DFT results

formula  space group  case  functional  remark  result
ZrNb$_2$Mo$_2$  -  thin film exposing the (001) face, thickness t ≈ 9 Å (ordered-cell indices), Cr substitution at the outermost Mo sites  DFT (r2SCAN)  -  total magnetic moment per atom 0.5 μB per atom
Hf$_2$ZrAgN  P2/m  C incorporated on the N sublattice, 1 out of 6  DFT (r2SCAN)  -  a-axis length 4.414 Å; cell length b 4.416 Å; c-axis length 4.475 Å; average nearest-neighbor distance at the 6-coordinate dopant site 2.222 Å; relative change in volume per atom 0.710 %
InTaO3  C2/m  -  DFT-PBEsol  -  calculated bandgap 1.6 eV
V4WRu  Cmmm  (100) surface, 4.2 Å film  hybrid DFT (HSE06)  doubtful: it includes the strain energy of another functional's geometry  surface formation energy 3.2 J m-2
Cd$_4$Zn$_4$S$_7$Se  P3m1  In incorporated on the Zn sublattice (site 3 of 4), 1 out of 12  WC  doubtful: the moment doesn't fit the electron count, so bands are partly filled on this k-mesh  total spin moment per cell 0.875 μB; largest local magnetic moment (spin contribution) 0.279 μB
RhNi$_4$  I4/m  -  DFT (r2SCAN)  -  total magnetic moment per atom 0.8 μB per atom
BaFeTeO$_6$  P312  (11-20) surface, 10.2-Å-thick slab  DFT-PBEsol  -  surface formation energy 1.1 J m-2
alpha-Ga2O3  R-3c  Cd substituting for Ga, 1 in 28  MS1  -  total spin moment per cell 1 μB; largest local magnetic moment (spin contribution) 0.106 μB